Simulation summary

r2SCAN meta-GGA predicts that the (110) surface of La6Mg23C (space group Fm-3m) (ending in 2 Mg over 2 La) has a WF of 3.39 eV.

r2SCAN+rVV10 predicts that Y5SbTe5(1 0 1) surface (space group C2/m) (top layer Y5SbTe5, then Y5SbTe5) has a WF of 3.48 eV.

r2SCAN meta-GGA gives LaGa2(0001) surface (space group P6/mmm) (top layer 2 Ga, then La) a WF of 4.34 eV.

r2SCAN meta-GGA predicts that the (001) surface of La2MgRhO6 (space group P21/c) (ending in 2 O over MgRh) has a WF of 4.96 eV.

r2SCAN meta-GGA gives Mo2AlC(10-11) surface (space group R3m) (top layer Mo, then Al) a WF of 4.04 eV.

r2SCAN meta-GGA predicts that the (100) surface of Sc2MgTi (space group P4/mmm) (ending in Mg (out of MgTi) over 2 Sc) has a WF of 3.70 eV.

r2SCAN meta-GGA predicts that YScAl2(0 0 1) surface (space group P4/mmm) (top layer Al, then Sc) has a WF of 4.01 eV.

r2SCAN meta-GGA gives RhSn2(3 1 1) surface (space group Cmce) (top layer Sn, then 2 Sn) a WF of 4.47 eV.

r2SCAN meta-GGA predicts that Ba2LaB18(0 0 1) surface (space group P4/mmm) (top layer B, then 4 B, B and La) has a WF of 3.26 eV.

r2SCAN+rVV10 predicts that Sr2N(0001) surface (space group R-3m) (top layer Sr, then N) has a WF of 3.39 eV.

r2SCAN meta-GGA predicts that NiIrCuGa(1 0 0) surface (space group F-43m) (top layer CuGa, then NiIr) has a WF of 3.68 eV.

r2SCAN meta-GGA gives the (100) surface of HgCd4O5 (space group I4/m) (ending in CdO over CdO and CdO) a WF of 4.78 eV.

r2SCAN meta-GGA predicts that Ni5Sb2(1 0 0) surface (space group C2/m) (top layer 2 Ni, then NiSb, NiSb, 2 Ni and 2 Ni) has a WF of 4.38 eV.

r2SCAN meta-GGA predicts that TiNiCuIn(1 1 1) surface (space group F-43m) (top layer a half-occupied layer of Cu, then Ti) has a WF of 4.10 eV.

r2SCAN meta-GGA predicts that the (103) surface of SmRu2Ge2 (space group I4/mmm) (ending in Ru over Ge) has a WF of 4.18 eV.

r2SCAN meta-GGA predicts that Nb3Au2(1 0 1) surface (space group I4/mmm) (top layer Nb, then Nb) has a WF of 3.76 eV.

r2SCAN meta-GGA predicts that the (10-11) surface of Ca3BiO6 (space group R-3) (ending in half a plane of Bi over CaO2) has a WF of 4.64 eV.

r2SCAN+rVV10 predicts that Cu2ZnSnTe2Se2(1 1 0) surface (space group C2) (top layer a half-occupied layer of Te, then Cu) has a WF of 5.13 eV.

r2SCAN meta-GGA gives Y7Ru2Te2(0 1 0) surface (space group Imm2) (top layer Y, then Y and Y) a WF of 3.06 eV.

r2SCAN meta-GGA gives the (021) surface of Ti4InN (space group Cmcm) (ending in half a plane of Ti over In) a WF of 3.91 eV.

r2SCAN meta-GGA gives the (11-20) surface of Sc6FeTe2 (space group P-62m) (ending in 2 Sc over FeTe2) a WF of 3.03 eV.

r2SCAN meta-GGA predicts that Ca4Ag3Bi(0001) surface (space group R-3m) (top layer a half-occupied layer of Ag, then Ca) has a WF of 2.90 eV.

r2SCAN meta-GGA gives the (100) surface of Ti5Ge4 (space group Pnma) (ending in Ge over 2 Ti and 2 Ti) a WF of 3.95 eV.

r2SCAN+rVV10 predicts that the (111) surface of SnTe (space group Pm-3m) (ending in half a plane of Te over Sn) has a WF of 4.95 eV. Experiment gives SnTe (Fm-3m) a work function of 5.1 eV (8e+20 carriers per cm³, p-type, from Al-Al2O3-SnTe junction, tunnelling).

r2SCAN meta-GGA predicts that C15 HfZn2(1 1 1) surface (space group Fd-3m) (top layer 3 Zn, then Hf) has a WF of 4.71 eV.

r2SCAN meta-GGA predicts that the (10-11) surface of BiNi2SnO6 (space group R3) (ending in O over Ni, O and O) has a WF of 7.00 eV.

r2SCAN meta-GGA gives the (111) surface of Hf3TaN (space group Pm-3m) (ending in N over Hf3Ta) a WF of 4.57 eV.

r2SCAN meta-GGA predicts that Sc4AgGaAl2(10-11) surface (space group R-3m) (top layer a half-occupied layer of Ag, then Sc) has a WF of 3.56 eV.

r2SCAN meta-GGA predicts that Sr4Mg3Ag(1 0 0) surface (space group P4/mmm) (top layer 4 Sr, then Mg3Ag) has a WF of 2.76 eV.

r2SCAN meta-GGA gives PtSnTe(0 0 1) surface (space group Pca21) (top layer Sn, then Pt) a WF of 4.49 eV.

r2SCAN meta-GGA gives Zr4NbC4(1 0 1) surface (space group I4/m) (top layer Zr, then C, Zr and C) a WF of 2.78 eV.

r2SCAN meta-GGA gives Zr7P4(0 0 1) surface (space group C2/m) (top layer Zr, then Zr and P) a WF of 3.57 eV.